Calculated properties

| crystal | case | theory | remark | result |
|---|---|---|---|---|
| TiO2 (rutile, 16 f.u.) with B-for-Ti substitution (×3) and interstitial B (×1) | minimum-energy configuration among those examined, no residual stress, sp. gr. P1, rutile parent-cell axes (a ≤ b) | LDA | not checked against measurements; the rutile cell can't hold a distortion that may lower it | lattice constant a 4.567 Å; lattice constant b 4.632 Å; lattice constant c 2.842 Å; volume per formula unit 30.05 Å³; largest deviation of a cell angle from 90° 0.2 degrees |
| NbBr5* + Si* → NbBr4* + SiBr* step on Si-terminated NbSi2(10-12) bearing a Si precoverage of 13.7 atoms per nm² | lateral cell area: 1.53 nm² | rev-vdW-DF2 | the layer has a lower arrangement that the search missed; the surface itself rearranges | Nb-Br distance in the transition state (breaking bond) 2.62 Å; Br-Si distance in the transition state (forming bond) 2.84 Å; magnitude of the transition state's imaginary frequency (rigid slab) 15 cm-1; net Bader charge on the adsorbate in the transition state -0.19 e; zero-point correction to the forward barrier -0.01 eV |